Calculated properties

tetragonal CaAl2Te4 (space group I422)
functional: AFQMC
cohesive energy: 3.556 eV atom⁻¹

hexagonal Hf2S (space group P63/mmc)
functional: GGA-PBEsol
B0: 145 GPa

tetragonal V3Ge (space group P4/mmm)
functional: HSE
density of electronic states g(E) within roughly 0.2 eV on either side of the Fermi level: 0.771 states/eV per atom
average electron speed at the Fermi level: 2.899 10⁵ m/s

tetragonal Fr2K2OI2 (space group I4/mmm)
functional: r2SCAN+D3(BJ)-ATM
static k value: 6.5

monoclinic CaLaZn (space group Cm)
functional: r2SCAN+SOC
atomic volume: 30.6 Å3/atom

monoclinic Ba4AsSe2Br (space group P2/m)
functional: GGA-PBEsol
B0: 35 GPa

rhombohedral Ba2AuAs (space group R-3m)
functional: r²SCAN
remark: without LO-TO splitting
maximum zone-center phonon frequency (no LO-TO splitting): 127 1/cm

tetragonal ordered ScTaSn0.75Ge0.25 (space group I4mm)
functional: PET-OMat-S (machine-learned potential)
remark: without LO-TO splitting
maximum zone-center phonon frequency (no LO-TO splitting): 249 1/cm

cubic MgYPdGa (space group F-43m)
functional: GGA-PBEsol
density of electronic states g(E) within roughly 0.2 eV on either side of the Fermi level: 0.495 states/eV per atom
average electron speed at the Fermi level: 6.311 10⁵ m/s
Hill shear modulus: 28.28 GPa
E_Hill: 76.24 GPa
C11: 107.1 GPa
C12: 71.79 GPa

Sr2AuO4 (space group I4/mmm), on the lattice of Sr2CuO4
functional: MACE-MPA-0 (machine-learned potential)
lowest zone-center optical phonon frequency (negative if imaginary): 32.44 1/cm

tetragonal ordered Rb2S0.5Se0.5 (space group P4/mmm), +1% biaxial strain parallel to (001), zero out-of-plane strain
functional: PET-MAD-S 1.6+D3(BJ) (machine-learned potential)
remark: without LO-TO splitting
maximum zone-center phonon frequency (no LO-TO splitting): 161 1/cm

rhombohedral Mg4SnSe2Te3 (space group R3m)
functional: HSE
electron effective mass m*: 0.23 m_0

cubic Pt3Al, uniaxially strained by -0.75% along [111]
functional: MEAM (force field)
remark: without LO-TO splitting
maximum zone-center phonon frequency (no LO-TO splitting): 367 1/cm

Co6N (space group P-31m)
functional: MACE-MPA-0 (machine-learned potential)
remark: without LO-TO splitting
maximum zone-center phonon frequency (no LO-TO splitting): 475 1/cm

monoclinic NbIr (space group P2/m)
functional: LDA (VWN)
density of electronic states g(E) within roughly 0.2 eV on either side of the Fermi level: 0.991 states/eV per atom

cubic NiAlGe (space group F-43m), at p = 16 GPa
functional: PET-OMAD-S (machine-learned potential)
remark: without LO-TO splitting
maximum zone-center phonon frequency (no LO-TO splitting): 355 1/cm

rhombohedral VFeO3 (space group R3c)
functional: GGA-PBEsol
remark: doubtful
magnetization M: 0.60 μB/atom
expt.: VFeO3 (phase not stated): saturation moment per atom = 0.03 μB (4.2 K, at 11 kG, weak net moment, vibrating coil magnetometer)

rhombohedral CsRhSe2 (space group R-3m)
functional: vdW-DF3-opt2
electron effective mass m*: 0.29 m_0

monoclinic ordered HgGaS1.5Se0.5 (space group Cm)
functional: rVV10
ΔHf: -0.29 eV atom⁻¹

SiGe3S8 (space group I-42m)
functional: LDA
theoretical band gap: 0.98 eV

cubic ScZrZn2 (space group Fm-3m)
functional: GGA-PBEsol
density of electronic states g(E) within roughly 0.2 eV on either side of the Fermi level: 0.926 states/eV per atom
average electron speed at the Fermi level: 2.550 10⁵ m/s
Hill shear modulus: 45.91 GPa
E_Hill: 119.4 GPa
C11: 128.2 GPa
C12: 85.40 GPa

AlZr2Au3 (space group P4/mmm)
functional: r²SCAN
atomic volume: 18.3 Å3/atom

hexagonal La2Ni3Ge (space group P-6m2)
functional: HISS+SOC
remark: without LO-TO splitting
maximum zone-center phonon frequency (no LO-TO splitting): 227 1/cm

tetragonal Ir5Ni (space group P4/mmm)
functional: HSE
atomic volume: 13.4 Å3/atom

tetragonal Ba2Zn2OSe2F2 (space group I4/mmm)
functional: LDA
atomic volume: 18.0 Å3/atom

Cs2Na2OI2 (space group I4/mmm)
functional: GGA-PBEsol
B0: 13 GPa

orthorhombic ordered LuZnAl2Si0.5Ge0.5 (space group Amm2)
functional: GGA-PBEsol
atomic volume: 17.5 Å3/atom

orthorhombic Sc2NiZn (space group Amm2)
functional: HSE
density of electronic states g(E) within roughly 0.2 eV on either side of the Fermi level: 0.588 states/eV per atom
average electron speed at the Fermi level: 3.104 10⁵ m/s

Be4Se3O (space group P-43m), -2% uniaxial strain along [110]
functional: r²SCAN
static k value: 9.6

In2Al (space group C2/m)
functional: GGA-PBEsol
density: 6.254 g/cc
mean nearest-neighbour distance: 3.044 angstrom
a: 10.49 angstrom
lattice constant b: 4.231 angstrom
cell parameter along the c axis: 6.529 angstrom
conventional unit cell angle β: 109.9 deg

RbZn4P2As (space group P4/mmm)
functional: HSE
ΔHf: -0.38 eV atom⁻¹

trigonal Hf2SnS2Se4 (space group P3m1), (0001) plane strained biaxially by -3%
functional: rVV10
lowest zone-center optical phonon frequency (negative if imaginary): 17.67 1/cm